Simulation summary

With HSE06, we obtain for PdPb₂ (I4/mcm) a lowest optical phonon frequency at Γ (imaginary shown as negative) of 53.00 1/cm.
With r²SCAN, we obtain for ZrSi₂Ge₃ (P3m1) a lowest optical phonon frequency at Γ (imaginary shown as negative) of -30.01 1/cm.